With the Bethe-Salpeter equation (on r2SCAN's bands, from G0W0's gap), we obtain for cubic K2GeF6 (gap: G0W0) a calculated photon energy of the first bright exciton (counted from G0W0's gap) of 9.73 eV.